{"compound": "GaZnCuMg3Y3", "space_group": "#174", "method": "DFT (r2SCAN)", "plasma frequency [eV]": 3.15, "rms Fermi velocity [×10⁵ m/s]": 3.58, "resistivity times mean free path [×10⁻¹⁶ Ω m²]": 18.5, "lowest plasma frequency [eV]": 2.60, "highest plasma frequency [eV]": 4.03, "resistivity times mean free path along best axis [×10⁻¹⁶ Ω m²]": 11.4}
{"compound": "ordered YIn0.5Ga1.5", "space_group": "#69", "method": "DFT (r2SCAN)", "wavelength (dip in reflectance) [nm]": 400, "reflectance (dip in reflectance) [%]": 45}
{"compound": "KTlSr2Cl6 (potassium thallium strontium chloride)", "space_group": "#146", "method": "r2SCAN+rVV10", "distance to the next valence band [eV]": 0.77}
{"compound": "Pr6CoBr10", "space_group": "P-1", "method": "r2SCAN+rVV10", "distance to the next valence band of its spin [eV]": 0.06}
{"compound": "YBiOS2", "space_group": "P4/nmm", "method": "r2SCAN+rVV10", "mean Bader basin volume (Y) [Å³]": 13.8, "mean Bader basin volume (Bi) [Å³]": 22.1, "mean Bader basin volume (O) [Å³]": 12.5, "mean Bader basin volume (S) [Å³]": 28.9}
{"compound": "KVCl4 (potassium vanadium chloride)", "space_group": "#141", "method": "hybrid DFT (HSE06)", "theoretical band gap [eV]": 3.43}
{"compound": "RuMo2Se4", "space_group": "P-1", "method": "DFT (r2SCAN)", "distance to the next valence band [eV]": 0.10}
{"compound": "CsTl4Br5", "space_group": "Immm", "method": "r2SCAN + spin-orbit coupling", "valence spin splitting [meV]": 0.00, "valence spin splitting coefficient α [eV Å]": 0.00, "conduction spin splitting [meV]": 0.00, "conduction spin splitting coefficient α [eV Å]": 0.00}